compound	system	method	remark	1D configuration coordinate offset ΔQ, charge states +1/-1 [amu^½ Å]
H_i near the a-Al₂O₃/bixbyite In₂O₃(001) interface	distance to interface 1 = 1.2 Å, in a-Al₂O₃, CN(O) = 1 at q = +1, CN(In) = 2 at q = -1	DFT-HSE06	one site in one model; one charge is only metastable; its depth differs with its charge; this method missed its lab check; includes rebonding	14.0